cubic antiperovskite Na3OI
functional: DFT-r2SCAN
conduction-band effective mass: 0.30 m_e

HfO2 (Pbcn)
functional: DFT-r2SCAN
conduction-band effective mass: 0.97 m_e